{"compound": "AgCd2InS4", "space_group": "I-42m", "method": "r2SCAN+rVV10", "in-plane electron effective mass m*ab [mₑ]": 0.16, "effective mass of electrons along the crystallographic c axis [mₑ]": 0.15}
{"compound": "Cs2Li4BiAs", "space_group": "Pmm2", "method": "r2SCAN+rVV10", "energy spacing of the two uppermost valence bands [eV]": 0.45}
{"compound": "CoAmO3", "space_group": "C2/m", "method": "hybrid DFT (HSE06)", "magnitude of the largest Am magnetic moment within atomic spheres [Bohr magnetons]": 5.46}
{"compound": "LaSc2Ag2In2", "space_group": "R-3m", "method": "DFT (r2SCAN)", "remark": "metallic, and in good metals electrons carry most of the heat", "K/G": 1.88, "longitudinal elastic wave velocity (vl) [km/s]": 4.01, "transverse acoustic velocity [km/s]": 2.24, "average elastic wave velocity vm [km/s]": 2.49, "Debye temperature [K]": 256, "minimum lattice thermal conductivity [W/(m·K)]": 0.56}
{"compound": "Zr3ZnIn", "space_group": "P2_1/m", "method": "DFT (r2SCAN)", "ε2 at 3 eV excluding the intraband (Drude) term": 15, "ε2 at 5 eV excluding the intraband (Drude) term": 7.3}
{"compound": "Ca2Pt3AgSi4", "space_group": "P-4m2", "method": "DFT (r2SCAN)", "plasma energy ħω_p [eV]": 4.77, "Fermi-surface rms average of vF [×10⁵ m/s]": 6.32, "resistivity–mean free path product (ρλ) [×10⁻¹⁶ Ω m²]": 14.2, "ħω_p,min [eV]": 2.79, "plasma frequency along the direction where it is highest [eV]": 5.49, "resistivity–mean free path product along the best axis [×10⁻¹⁶ Ω m²]": 10.7}
{"compound": "La2IrPd3In2", "space_group": "P3m1", "method": "DFT (r2SCAN)", "unscreened free-carrier plasma energy ħω_p [eV]": 3.99, "minimum unscreened plasma energy over polarizations [eV]": 2.74, "energy of the lowest plasmon mode [eV]": 11.62, "Q_LSP (−ε′/ε″) at 633 nm": 0.36, "total solar absorptance of an opaque surface [%]": 40, "VLT (10 nm film) [%]": 35}
{"compound": "KCuVCl6", "space_group": "C2", "method": "hybrid DFT (HSE06)", "computed VBM–CBM gap [eV]": 2.5}